r2SCAN meta-GGA gives the (102) surface of chalcopyrite LiInTe2 (I-42d) an E_surf of 0.36 J m⁻². r2SCAN meta-GGA predicts that the (061) surface of orthorhombic Th3Cd2C (Cmmm, no. 65) has an E_surf of 1.06 J m⁻². r2SCAN meta-GGA gives the (101) surface of Sr2RuTaO6 (P4/mmm) an E_surf of 1.24 J m⁻². r2SCAN meta-GGA gives the (11-22) surface of hexagonal Zr10In3Bi3 (P-62m, no. 189) an E_surf of 1.42 J m⁻². r2SCAN meta-GGA predicts that the (121) surface of perovskite lanthanum scandate has an E_surf of 1.25 J m⁻². r2SCAN meta-GGA gives the (130) surface of orthorhombic Ti4BeN2 (Cmcm, no. 63) an E_surf of 2.09 J m⁻². r2SCAN meta-GGA predicts that the (111) surface of cubic WSi (P2_13, no. 198) has an E_surf of 2.50 J m⁻². r2SCAN+rVV10 gives the (110) surface of cubic ordered MgTe0.75Se0.25 (P-43m, no. 215) (remark: perhaps lowered by a distortion) an E_surf of 0.63 J m⁻². r2SCAN meta-GGA predicts that the (10-10) surface of hexagonal Al5C3N (P6_3/mmc, no. 194) has an E_surf of 1.76 J m⁻². r2SCAN+U predicts that the (110) surface of ZnNiGeO4 (P4122) has an E_surf of 1.31 J m⁻². r2SCAN meta-GGA predicts that the (01-11) surface of trigonal Mn2In2Ge (P-3m1, no. 164) has an E_surf of 0.85 J m⁻². r2SCAN meta-GGA predicts that the (130) surface of Ti2Ge3 (Cmce) has an E_surf of 1.32 J m⁻². r2SCAN+rVV10 gives the (10-12) surface of hexagonal Th2PtAs2 (P6_3/mmc, no. 194) an E_surf of 1.47 J m⁻². r2SCAN meta-GGA predicts that the (111) surface of AgCu2AsTe4 (I-42m) has an E_surf of 0.31 J m⁻². r2SCAN meta-GGA predicts that the (101) surface of monoclinic CdSb2S4 (C2/m, no. 12) has an E_surf of 0.16 J m⁻². r2SCAN+rVV10 predicts that the (001) surface of dimorphite (As4S3) (Pnma) has an E_surf of 0.19 J m⁻². r2SCAN+rVV10 gives the (010) surface of Pb6S5 (C2/m) an E_surf of 0.37 J m⁻². r2SCAN+U gives the (0001) surface of FeAlO3 (R-3) an E_surf of 1.38 J m⁻². r2SCAN+rVV10 predicts that the (110) surface of P4O7S (P-1) has an E_surf of 0.16 J m⁻². r2SCAN meta-GGA predicts that the (111) surface of tetragonal Zr2WSi2 (P4/mbm, no. 127) has an E_surf of 2.33 J m⁻². r2SCAN meta-GGA gives the (100) surface of tetragonal MgHf4N5 (I4/m, no. 87) an E_surf of 2.04 J m⁻². r2SCAN meta-GGA gives the (100) surface of orthorhombic Cs2MnTe2 (Ibam, no. 72) an E_surf of 0.17 J m⁻². r2SCAN+rVV10 gives the (10-17) surface of InGeTe3 (R-3) an E_surf of 0.26 J m⁻². r2SCAN meta-GGA predicts that the (101) surface of triclinic YZr5O12 (P1, no. 1) (remark: may be polar) has an E_surf of 1.14 J m⁻².